PBEsol on HSE06 geometries run on wurtzite GaN (P63mc), Ge on N's site, charge +2, spin 3/2, about C3v symmetry, nucleus: N with 4 Ga at 1.90 to 1.96 Å, 3.32 Å from the atom with the most spin, mean of 3 alike finished: ¹⁴N isotropic hyperfine coupling constant = 2.69 MHz, dipolar hyperfine coupling T of ¹⁴N (A∥ = A_iso + 2T) = 1.38 MHz, ¹⁴N nuclear quadrupole coupling constant = 0.44 MHz, Voronoi spin population of the atom = 0.079 electrons
r²SCAN on HSE06 geometries run on wurtzite AlN, substitutional germanium impurity at the nitrogen site, charge 0, spin 1/2, about C1 symmetry, nucleus: N with 4 Al at 1.87 to 1.89 Å, 3.13 Å from the atom with the most spin, mean of 2 alike (remark: in a test radical the isotropic part was over 25% off the all-electron value) finished: ¹⁴N isotropic hyperfine coupling constant = 6.29 MHz, dipolar hyperfine coupling T of ¹⁴N (A∥ = A_iso + 2T) = 1.70 MHz
PBEsol on HSE06 geometries run on β-Si3N4 (P63/m), carbon interstitial defect, charge +1, spin 1/2, about C1 symmetry, nucleus: N with 1 C at 1.36 Å and 2 Si at 1.72 Å, 1.36 Å from the atom with the most spin finished: ¹⁴N isotropic hyperfine coupling constant = -2.54 MHz, dipolar hyperfine coupling T of ¹⁴N (A∥ = A_iso + 2T) = 3.73 MHz, ¹⁴N nuclear quadrupole coupling constant = -3.32 MHz, Voronoi spin population of the atom = 0.061 electrons
r²SCAN on HSE06 geometries run on sinoite (Si2N2O), carbon–vacancy complex (C(N)–V(N)), charge +3, spin 1/2, about C1 symmetry, nucleus: N with 3 Si at 1.64 to 1.76 Å, 2.88 Å from the atom with the most spin (remark: in a test radical the isotropic part was over 25% off the all-electron value) finished: ¹⁴N isotropic hyperfine coupling constant = 7.28 MHz, dipolar hyperfine coupling T of ¹⁴N (A∥ = A_iso + 2T) = 2.17 MHz
HSE run on α-quartz SiO2, nitrogen interstitial defect, charge 0, spin 1/2, about C1 symmetry, nucleus: N with 1 O at 1.31 Å and 2 Si at 1.74 Å, part of the defect, 1.31 Å from the atom with the most spin finished: ¹⁴N isotropic hyperfine coupling constant = 10.4 MHz, dipolar hyperfine coupling T of ¹⁴N (A∥ = A_iso + 2T) = 19.5 MHz, ¹⁴N nuclear quadrupole coupling constant = 3.85 MHz, ηQ = 0.03, Voronoi spin population of the atom = 0.360 electrons, site-projected net spin of s character (PAW sphere) = 0.008 electrons
DD-PBE0 on HSE06 geometries run on h-BN (P63/mmc), vacancy of N, at the measured lattice, charge 0, spin 1/2, about Cs symmetry, nucleus: N with 3 B at 1.44 to 1.45 Å, 3.94 Å from the atom with the most spin, mean of 2 alike finished: ¹⁴N isotropic hyperfine coupling constant = 0.76 MHz, dipolar hyperfine coupling T of ¹⁴N (A∥ = A_iso + 2T) = 0.25 MHz, ¹⁴N nuclear quadrupole coupling constant = -0.10 MHz, Voronoi spin population of the atom = 0.005 electrons